First-principles data

[r²SCAN+rVV10] hydroxylated wurtzite ZnO(0001) (5.6 bridging OH/nm²), surface O atom (bonded to 4 Zn; 1.7 Å below the surface's top heavy atom; one of 6 alike) (remark: the slab has an unscreened polarization field): shortest bond length O-Zn = 1.95 Å, longest bond length O-Zn = 2.05 Å